LiInGeS4 in I-4 was studied in r2SCAN, where its theoretical smallest direct gap equals 3.114 eV. Fe2Ga2O5 in P-3m1 was studied in rVV10, where its bulk modulus equals 104 GPa.